First-principles data

one Sr atom on free-standing graphene with a divacancy whose 4 rim atoms are replaced by N and O in turn, at the transition state for passing through by r²SCAN+rVV10 -> distance of closest approach between Sr and C atoms 2.52 Å, sheet deformation energy 4.50 eV